Computed values

Ni₂Cu₂Al₂In [#38]; HSE06 (remark: doubtful: it includes the strain energy of another functional's geometry); formation energy per atom -0.28 eV/atom
Ba₂TaN₃ [#15]; r2SCAN+SOC (remark: doubtful: it includes the strain energy of another functional's geometry); formation energy per atom -1.32 eV/atom
Mg4NiAu2 [R-3m]; r²SCAN; formation energy per atom -0.42 eV/atom
TiCu₃AgAl [#38]; OFR2 (remark: doubtful: it includes the strain energy of another functional's geometry); formation energy per atom -0.13 eV/atom
In4TeS3 [Fmm2]; HSE06; formation energy per atom -0.46 eV/atom
Sc2AlN3 [C2/m]; HSE06; formation energy per atom -1.75 eV/atom
LiAuS₂ [#12]; PET-OMat-S (machine-learned potential); formation energy per atom -0.52 eV/atom
Ta₂TiNb₃W₈Cr₂ [#6]; r²SCAN; formation energy per atom 0.05 eV/atom
MgPd₃Cu₂ [#164]; r2SCAN+SOC (remark: doubtful: it includes the strain energy of another functional's geometry); formation energy per atom -0.38 eV/atom
MgTiIrPt [#119]; r2SCAN+SOC (remark: doubtful: it includes the strain energy of another functional's geometry); formation energy per atom -0.87 eV/atom
SrZnCl₄ [#88]; MS0; formation energy per atom -1.95 eV/atom
HgGeS [#156]; r2SCAN+SOC (remark: doubtful: it includes the strain energy of another functional's geometry); formation energy per atom -0.13 eV/atom
NbRuPt2 [P4/mmm]; r2SCAN+SOC (remark: doubtful: it includes the strain energy of another functional's geometry); formation energy per atom -0.58 eV/atom
HfTa2C2 [Immm]; HSE06 (remark: doubtful: it includes the strain energy of another functional's geometry); formation energy per atom -0.82 eV/atom
ordered MgHf₀.₅Zr₁.₅In [#69]; HSE06; formation energy per atom -0.18 eV/atom
ZrTaW₄ [#186]; PET-OMat-S (machine-learned potential); formation energy per atom -0.02 eV/atom
Ti₄Ir₃ [#2]; MACE-MPA-0 (machine-learned potential) (remark: doubtful); formation energy per atom -0.78 eV/atom
Ca₃Cu₃Ga₆SnSi₂ [#5]; N12 (remark: doubtful: it includes the strain energy of another functional's geometry); formation energy per atom -0.35 eV/atom
AlInSe₅ [#9]; r2SCAN+D3(BJ); formation energy per atom -0.56 eV/atom
In₃GaAl₂P₆ [#8]; HSE06; formation energy per atom -0.48 eV/atom
Sc5Ru4In [P4/mmm]; HSE06 (remark: doubtful: it includes the strain energy of another functional's geometry); formation energy per atom -0.74 eV/atom
Y₂CN₂O₂ [#164]; r2SCAN+rVV10; formation energy per atom -2.47 eV/atom
Nb2WS5Se [Cm], sheet, 1 layer; PET-OMAD-S (machine-learned potential) (remark: doubtful: it includes the strain energy of another functional's geometry); formation energy per atom -1.00 eV/atom
TaW₃Mo₂N₆ [#156]; PBEsol; formation energy per atom -0.32 eV/atom
NbNi2Si2 [I4/mmm]; r²SCAN; formation energy per atom -0.60 eV/atom
SrCo₂GeP [#107]; HSE06 (remark: doubtful: it includes the strain energy of another functional's geometry); formation energy per atom -0.42 eV/atom
LiCr₂IO₆ [#146]; RPA@r2SCAN (remark: doubtful: it includes the strain energy of another functional's geometry); formation energy per atom -1.51 eV/atom
Ag₂SiAs₂ [#122]; r²SCAN; formation energy per atom -0.02 eV/atom
ordered Fe₂CoSi₀.₇₅Ge₀.₂₅ [#215]; HSE06 (remark: doubtful: it includes the strain energy of another functional's geometry); formation energy per atom -0.19 eV/atom
Ru₄IrCo₉ [#156]; LDA; formation energy per atom 0.11 eV/atom
W₄SnS₁₀ [#8], free-standing 2D crystal, layer number N = 1; GAM (remark: doubtful: it includes the strain energy of another functional's geometry); formation energy per atom -0.19 eV/atom
NaLiMgCoF6 [R3]; PBEsol; formation energy per atom -2.66 eV/atom